Calculations on the etch step (*N)ZrF3 + HF(g) → *NH + ZrF4(g) (HF breaking the last Zr-N back bond; once the site has reacted with 2 HF; Zr in place of the reacting Si atom; the site also has a dative bond to *NH2) on (0001) surface of β-Si3N4 terminated by NH2 (6.0 nm⁻²) and NH (6.0 nm⁻²) (periodic slab with a lateral area of 1.50 nm²) with r2SCAN+rVV10 yield a highest occupied orbital energy of the initial slab on the absolute vacuum scale of -5.08 eV, a position of the slab's lowest empty level prior to reaction, with the vacuum level set to zero of -1.20 eV and a dipole change Δμ per cell along the outward surface normal (TS minus starting surface) of -0.34 e Å.
With r2SCAN+rVV10, we obtain for the etch step (*Si)2(*SiCl)Si• + HF(g) → (*Si)2(*SiCl)SiF + H(g) (the dangling bond taking F from HF) on chlorine-passivated Si(100)-2×1 surface with one chlorine atom on each dimer atom (periodic slab with a lateral area of 1.18 nm²) (remark: its k-points omit Γ, so the gap may be too wide) a highest occupied orbital energy of the initial slab on the absolute vacuum scale of -6.04 eV, a position of the slab's lowest empty level prior to reaction, with the vacuum level set to zero of -4.92 eV, a highest occupied orbital energy ε_HOMO of the slab relative to E_vac (post-step, any volatile product removed) of -6.27 eV and a lowest unoccupied energy level of the slab relative to vacuum after the reaction step and removal of any gaseous product of -4.77 eV.